{"formula": "O interstitial in 2:1:2 (In:Ga:Zn) amorphous In-Ga-Zn oxide", "case": "at a site where it rests at charge 0 as a peroxide ion, with O bonded to Zn at 1.99 Å, Zn at 2.05 Å, and O bonded to Ga at 2.10 Å, In at 2.24 Å, Zn at 2.25 Å, Fermi level at the conduction band minimum, against ½O2", "xc": "HSE06 (relaxed in HSE06)", "remark": "a learned potential made the glass; not checked against measurements, and a related check on crystals missed; one site in one model", "formation energy (charge 0) [eV]": 0.84, "formation energy (charge -1) [eV]": 0.41, "formation energy (charge -2) [eV]": -0.62}
{"formula": "amorphous In-Ga-Zn oxide (In:Ga:Zn = 2:2:1)", "case": "Ga atom (bonded to 4 O at 1.80 to 1.90 Å), defect-free, quenched sample 4", "xc": "r²SCAN with semicore states", "remark": "such values missed their lab check; a learned potential made the glass", "quadrupole coupling C_Q of ⁷¹Ga [MHz]": 14.1}
{"formula": "a-Si₃N₄ with 4.3 NH₂/nm² and 4.3 NH/nm²", "case": "reaction N-H* + Ru(tmm)(CO)3 → N-Ru(CO)3(tmm·H)* (Ru(tmm)(CO)3 = tricarbonyl(trimethylenemethane)ruthenium) at a full inhibitor layer of butanal (bound by butanal → C4H8O*; 0.9 per nm²), in-plane cell area 1.16 nm², pressure of the gas 10 Pa", "xc": "transition-state theory on rev-vdW-DF2//r²SCAN+rVV10", "remark": "not checked against measurements; from a constrained structure, not a true saddle; its edge-sharing tetrahedra may be unusually reactive; one patch of a glass that a learned potential made; the slab has a lower form; the true top may be higher; with estimated vibrations", "Arrhenius activation energy of the reaction from the adsorbed state (250 °C) [eV]": 0.93, "log10 of the rate constant of the reaction from the adsorbed state in s⁻¹ (250 °C)": 4.2, "log10 of the reverse rate constant in s⁻¹ (250 °C)": 7.8, "log10 of the forward rate per site in s⁻¹, ignoring the reverse reaction (250 °C)": -4.2}
{"formula": "YZnSn", "sg": "P63/mmc", "case": "r2SCAN structure", "xc": "r²SCAN + Boltzmann transport with a constant relaxation time", "remark": "this method missed its lab check on Hall coefficients for a constant mean free path", "ordinary weak-field Hall coefficient at 295 K (negative if electron-like) (field along a) [×10⁻¹⁰ m³/C]": -7.76, "ordinary weak-field Hall coefficient at 295 K (negative if electron-like) (field along c) [×10⁻¹⁰ m³/C]": 8.95, "ordinary weak-field Hall coefficient at 295 K (negative if electron-like) (averaged over directions) [×10⁻¹⁰ m³/C]": -2.19}
{"formula": "bare (111)-oriented rhodium surface", "case": "Si atom (bonded to 4 C) of intact adsorbed SiMe4, adsorption density 1.01 nm⁻²", "xc": "r²SCAN+rVV10", "shortest bond length Si-C [Å]": 1.87, "longest bond length Si-C [Å]": 1.89, "height above the adsorbate-free surface's top heavy atom [Å]": 4.0}
{"formula": "bare (0001)-oriented cobalt surface", "case": "ordered monolayer of the phosphonic acid C4H11O3P (R-PO(OH)2 → RPO3H* + ½ H2, R = butyl), molecules packed at 3.81 per nm², 1 to a cell", "xc": "BEEF-vdW on rev-vdW-DF2 geometries", "remark": "not checked against measurements", "reaction energy per molecule (from the uncoated surface and the gas, negative if favourable) [eV]": -1.30, "work function of the uncoated surface [eV]": 5.14}
{"formula": "bare GaN(10-10)", "case": "surface Ga atom (bonded to 4 N, and to Mo of the adsorbate; 1.2 Å below the adsorbate-free surface's top heavy atom) beside the adsorbed product of the step MoO2Cl2 → MoO2Cl* + Cl*, coverage 1.01 per nm²", "xc": "r²SCAN+rVV10", "remark": "the product may have lower forms", "shortest bond length Ga-N [Å]": 1.84, "longest bond length Ga-N [Å]": 2.02, "bond length Ga-Mo (to the adsorbate) [Å]": 2.62}
{"formula": "O vacancy with one H inside, in amorphous GaZnO (cation ratio Ga:Zn = 1:1)", "case": "total charge 0, r(H–Zn) = 1.69 Å, r(H–Ga) = 1.70 Å, r(H···O) = 2.59 Å to the nearest O", "xc": "r2SCAN meta-GGA", "remark": "a learned potential made the glass", "Bader charge of H [e]": -0.47}
{"formula": "Ru (0001), bare", "case": "reaction Hhfac → hfac* + H* (by O-H scission; Hhfac = hexafluoroacetylacetone (enol)), in-plane cell area 1.01 nm², pressure of the gas 10 Pa", "xc": "transition-state theory on optB88-vdW//r²SCAN+rVV10", "remark": "r2SCAN+rVV10 missed its lab check on sticking probabilities; with estimated vibrations", "log10 of the net rate per site in s⁻¹, ignoring competing reactions (150 °C)": 4.2, "log10 of the net rate per site in s⁻¹, ignoring competing reactions (250 °C)": 4.2, "log10 of the net rate per site in s⁻¹, ignoring competing reactions (350 °C)": 4.2, "log10 of the net rate per site in s⁻¹, ignoring competing reactions (450 °C)": 4.1}
{"formula": "insertion TiBr₄(g) + SiF₂(g) → Ti(SiBrF₂)Br₃(g)", "xc": "ωB97M-V on a saddle from the learned potential OrbMol-v2", "remark": "not checked against measurements; DFT didn't confirm this saddle", "transition-state electronic energy relative to the separated reactants (singlet path, step 1 of 2) [kJ/mol]": -2.4, "transition-state electronic energy relative to the separated reactants (singlet path, step 2 of 2) [kJ/mol]": -39.9}
{"formula": "gas-phase reaction SiH2(NHMe2) → SiH2 + HNMe2", "xc": "r²SCAN-D4//PBE0-D3(BJ)", "remark": "not checked against measurements", "bond dissociation enthalpy at 298 K [kJ/mol]": 152.7}
{"formula": "low-k organosilicate glass (SiCOH) with a 1:3 CH3:Si ratio (Si₃₀C₁₀O₅₅H₃₀ supercell)", "case": "reaction Si-O + HF → Si-F + H-O of one molecule with one Si-O bond, bond with min. ETS among those tested", "xc": "rev-vdW-DF2 on r²SCAN+rVV10 geometries", "remark": "barely checked against measurements; the glass is a bond-switching model; probably about 0.2 eV too low, to judge by coupled cluster on molecules", "activation barrier (from the molecule's lowest state beside the bond) [eV]": 0.94}
{"formula": "PdTl2", "sg": "I4/mcm", "case": "r2SCAN structure", "xc": "r²SCAN with spin–orbit coupling", "mean Fermi velocity [×10⁵ m/s]": 7.18}
{"formula": "Al₃V", "sg": "I4/mmm, tetragonal", "case": "(110) face, outer planes as cut: AlV/Al2/AlV/Al2 at depths of 0.0/1.3/2.7/4.0 Å, axes: 3.8 × 3.8 × 8.3 Å", "xc": "RPBE//rev-vdW-DF2", "remark": "not checked against measurements", "work function [eV]": 4.26}
{"formula": "parallel bilayer of HfSe2 sliding from AbC AbC to AbC BcA stacking", "case": "anion positions in capital letters, lowest atomic plane first", "xc": "DFT-LDA", "remark": "not checked against measurements; rough, as the gap is nearly or fully closed; the LDA lacks long-range dispersion", "interlayer binding energy (in AbC AbC stacking) [meV/Å²]": 14.05}
{"formula": "hydroxylated monoclinic HfO₂ (-111) facet with 2.3 terminal OH and 2.3 μ-OH groups per nm²", "case": "Hf atom (in C3H9HfNO; bonded to N and O, and to 3 O of the surface) of the adsorbed product of the step (O)2Hf(NEtMe)2* + H2O → (O)2Hf(NEtMe)(OH)* + HNEtMe (earlier: Hf(NEtMe)4 binds at O-H and loses NEtMe as HNEtMe, then the grafted group loses NEtMe as HNEtMe to another O-H), adsorption density 0.76 nm⁻²", "xc": "HSE06 ΔSCF on r²SCAN+rVV10 geometries", "remark": "not checked against measurements; the product may have lower forms; less sure for a transition metal in a compound", "core-level Hf 4f7/2 binding-energy shift (relative to Hf bonded to 4 N in gaseous Hf(NEtMe)4) [eV]": 0.67}
{"formula": "the second transition state in the aqueous cleavage of the Si-F bond of Si(OSiH3)3-F (a cluster model of fluorinated SiO2) by water (helped by NH3)", "case": "3 further explicit waters, etchant at 1 mol/L, associative path; at this point: H transfer", "xc": "ωB97M-V/SMD//B3LYP-D4", "Si-F Wiberg bond order (bond to the leaving group)": 0.46, "intrinsic atomic orbital charge on the central Si [e]": 1.90, "intrinsic atomic orbital charge on the leaving F [e]": -0.62}
{"formula": "aqueous cleavage of the Sb-O bond of Sb(OH)2-OSb(OH)2 (a cluster model of the native oxide of a III-V compound of Sb) by acid hydrolysis with H3O⁺", "case": "3 additional explicit water molecules, 1 M etchant, associative mechanism", "xc": "ωB97M-V/C-PCM//B3LYP-D4", "remark": "this method missed its lab check; no saddle was found, so a constrained structure stands in for it; in ωB97M-V/SMD it lies below a neighboring minimum, so is no barrier from that side; probably too high, as the hydronium must stay beside the bond", "Gibbs energy of the fourth transition state relative to the separated reactants (Sb-O breaks, 25 °C) [kJ/mol]": 33.0}
{"formula": "HCHO on the Co/Si-terminated (110) surface of CoSi₂", "xc": "detailed balance with unit sticking on optB88-vdW//rev-vdW-DF2", "remark": "the same calculation in rev-vdW-DF2 missed its lab check on binding energies", "log10 of the desorption rate constant in s⁻¹ (200 °C)": -3.4, "log10 of the desorption rate constant in s⁻¹ (300 °C)": 0.1, "log10 of the desorption rate constant in s⁻¹ (400 °C)": 2.6}
{"formula": "O vacancy with added N near the interface of orthorhombic Hf0.5Zr0.5O2(100) on amorphous SiO2", "case": "at a depth of 0.7 Å in orthorhombic Hf₀.₅Zr₀.₅O₂, measured from interface 1", "xc": "TASK", "remark": "one site in one model; shallow levels aren't counted; includes a wider rearrangement of the stack; its depth differs with its charge", "stable charge with the Fermi level at the VBM of orthorhombic Hf0.5Zr0.5O2 [e]": 4, "stable charge with the Fermi level at the CBM of orthorhombic Hf0.5Zr0.5O2 [e]": -1}
{"formula": "Hf at the Σ3 (112)[1-10] symmetric tilt grain boundary of bcc Mo", "case": "area per solute atom of 0.73 nm²", "xc": "DFT (PBEsol)", "remark": "only its sign in r2SCAN was checked against measurements", "Rice-Wang change in the work of separation per solute atom (negative if embrittling) (solute at its most stable site on either fracture surface) [eV]": -0.62}
{"formula": "the reaction CH2CH* → CH2C* + H* on Si-terminated TaSi2(10-12)", "xc": "rev-vdW-DF2", "remark": "this method missed its lab check", "activation barrier from the adsorbed reactant [eV]": 0.77}
{"formula": "dimer-reconstructed Si(100)-(2×1) surface with each dimer atom capped by one Cl", "case": "etch step (*Ge)2(*GeCl)SiCl + Cl(g) → (*Ge)2SiCl2 + *GeCl• (Cl• breaking the Si-Ge dimer bond, from the Si side; Ge in place of three of the site's Si neighbours), lateral cell area of 1.18 nm²", "xc": "r²SCAN+rVV10", "remark": "not checked against measurements; other bonds change too; without the halogen atom's spin-orbit coupling", "reaction energy (from the separated reactants to the product) [eV]": -1.72}
{"formula": "w-AlN:B with B at 8.33% of cation sites", "case": "(0001) growth plane, +3% biaxial strain, one quasi-random Al₄₄B₄N₄₈ simulation cell, free of domain walls", "xc": "r2SCAN meta-GGA", "remark": "not checked against measurements", "elastic constant C11 [GPa]": 358, "elastic constant C12 [GPa]": 98, "elastic constant C13 [GPa]": 108, "elastic constant C33 [GPa]": 308, "elastic constant C44 [GPa]": 135}
{"formula": "Pca2₁ Hf₀.₅Zr₀.₅O₂ with 3.12% Mg on cation sites, compensated by vacancies on 1.56% of O sites", "case": "(001)-oriented film, ε = 0% (biaxial), one Zr₁₆Hf₁₅MgO₆₃ special quasirandom structure, monodomain, x1 along the long cell axis, x3 along P referenced to fluorite", "xc": "DFT-LDA", "remark": "not checked against measurements", "elastic constant C11 [GPa]": 395, "elastic constant C22 [GPa]": 394, "elastic constant C33 [GPa]": 388, "elastic constant C23 [GPa]": 135, "elastic constant C13 [GPa]": 129, "elastic constant C12 [GPa]": 162}
{"formula": "amorphous InGaZnO₄", "case": "O atom (bonded to 1 In, 1 Ga and 2 Zn; 2.97 Å from the defect) at interstitial H (charge +1; as a hydroxyl; nearest metals Ga at 2.3 Å, Ga at 2.4 Å, Zn at 2.6 Å, Zn at 2.6 Å and Ga at 2.9 Å)", "xc": "LAK on r²SCAN geometries", "remark": "such values missed their lab check; a learned potential made the glass", "quadrupole coupling C_Q of ¹⁷O [MHz]": -2.35}
{"formula": "(101)-oriented α-cristobalite SiO₂ with surface concentrations of 2.4 × 10¹⁴ OSi(CH3)3/cm² and 2.4 × 10¹⁴ OH/cm²", "case": "O atom (in O3; bonded to O, and to Si of the surface) of reacted O3 (turned into CH3O3 (with CH3 from the slab, on Si)), adsorption density 0.61 nm⁻²", "xc": "PBEsol ΔSCF on r²SCAN+rVV10 geometries", "remark": "its lab check passed, but had no case like this; one of several forms of this termination; other products may be lower; less sure, as electrons probably drifted into a level that the hole pulls down", "core-level O 1s binding energy (from the vacuum level of the adsorbate-free surface, calibrated to one measured line) [eV]": 537.66, "core-level O 1s binding-energy shift (relative to the substrate's own line) [eV]": 0.43}
{"formula": "amorphous In-Ga-Zn-O (In:Ga:Zn = 5:1:3)", "case": "O atom (bonded to 4 In; 2.81 Å from the defect) at interstitial H (charge -1; as H on metal; nearest metals In at 2.0 Å, In at 2.1 Å, In at 2.3 Å, Zn at 2.8 Å and Ga at 3.4 Å)", "xc": "LAK on r²SCAN geometries", "remark": "such values missed their lab check; a learned potential made the glass; usually not the lowest form at this charge", "quadrupole coupling C_Q of ¹⁷O [MHz]": -2.78}
{"formula": "B4 ZnO", "case": "C_O, Cs-symmetric defect, net charge -1", "xc": "RPBE at r²SCAN's lattice", "mean distance from C to 4 Zn neighbours (for the defect's C) [Å]": 1.938}
{"formula": "the reaction 2 NiCp(NO)(g) + 10 Al(CH3)2Cl(g) → Ni2Al3(s) + 2 AlCp(g) + 5 Al(CH3)Cl2(g) + 2 HCN(g) + 2 CO(g) + 5 H2(g) + 11 CH3(g)", "xc": "optB88-vdW//rev-vdW-DF2", "remark": "this method missed its lab check, putting depositions too far uphill", "electronic reaction energy [eV]": 21.49, "reaction free energy with each gas at 1 bar (200 °C) [eV]": 10.61, "reaction free energy with each gas at 1 bar (300 °C) [eV]": 8.77, "reaction free energy with each gas at 1 bar (400 °C) [eV]": 6.93}
{"formula": "gas-phase reaction SiMe3(NMe2) + NH3 → SiMe2(NH2)(NMe2) + CH4", "xc": "ωB97M-V//PBE0-D3(BJ)", "reaction enthalpy at 298 K [kJ/mol]": -65.9, "Gibbs energy of reaction at 298 K and 1 bar [kJ/mol]": -64, "Gibbs energy of reaction at 500 K and 1 bar [kJ/mol]": -62, "Gibbs energy of reaction at 700 K and 1 bar [kJ/mol]": -61}
{"formula": "Ta", "sg": "Im-3m, cubic", "case": "self-supporting film (orientation (100), thickness 2.98 nm), number of atomic layers N = 18", "xc": "r2SCAN meta-GGA", "remark": "not checked against measurements", "excess energy over the bulk crystal (0 K) [eV/atom]": 0.201, "excess energy per nominal surface area (0 K) [J/m²]": 2.64}